- rhombohedral Be3CdSe4 in R3m: mBJ calculated excess of the least direct gap over the band gap in mBJ 0.00 eV
- Na3LaO3 in Pm-3m: mBJ calculated excess of the least direct gap over the band gap in mBJ 0.00 eV
- Ba2LuBiO6 in R-3: mBJ calculated excess of the least direct gap over the band gap in mBJ 0.28 eV